{"compound": "4H-SiC", "space_group": "P63mc", "system": "substitutional S impurity at the C site complexed with a substitutional Mg impurity at the Si site, 4H polytype, charge +1, spin 1/2, on the quasi-cubic site of C and the quasi-cubic site of Si, about C1 symmetry, nucleus: C with 3 Si at 1.81 to 1.84 Å and 1 Mg at 2.03 Å, 3.54 Å from the atom with the most spin", "method": "PBEsol on HSE06 geometries", "A_iso(¹³C) [MHz]": 9.25, "dipolar ¹³C hyperfine coupling constant T (A∥ = a_iso + 2T) [MHz]": 14.7, "spin-up minus spin-down electron count in the atom's Voronoi cell [electrons]": 0.148}
{"compound": "C", "space_group": "Fd-3m", "system": "Mo substitutional, charge -1, spin 1/2, about D2d symmetry, nucleus: C with 4 C at 1.50 to 1.56 Å, 2.57 Å from the atom with the most spin, mean of 4 alike", "method": "DD-PBE0 on HSE06 geometries", "A_iso(¹³C) [MHz]": 48.9, "dipolar ¹³C hyperfine coupling constant T (A∥ = a_iso + 2T) [MHz]": 2.24, "spin-up minus spin-down electron count in the atom's Voronoi cell [electrons]": 0.021}